| Compound | Space group | Method | Result |
|---|---|---|---|
| Sr2Sn3Bi3 | P-62m, #189 | r²SCAN+rVV10 | Fermi-level DOS projected onto Sr 4d orbitals (per eV per Sr atom) 0.24; Fermi-level DOS projected onto Sn 5s orbitals (per eV per Sn atom) 0.12; Fermi-level DOS projected onto Sn 5p orbitals (per eV per Sn atom) 0.091; Fermi-level DOS projected onto Bi 6s orbitals (per eV per Bi atom) 0.011; Fermi-level DOS projected onto Bi 6p orbitals (per eV per Bi atom) 0.58 |
| Ni2GaSi3 | C2221 | r2SCAN | Fermi-level DOS projected onto Ni 3d orbitals (per eV per Ni atom) 0.13; Fermi-level DOS projected onto Ga 4s orbitals (per eV per Ga atom) 0.027; Fermi-level DOS projected onto Ga 4p orbitals (per eV per Ga atom) 0.10; Fermi-level DOS projected onto Si 3p orbitals (per eV per Si atom) 0.12 |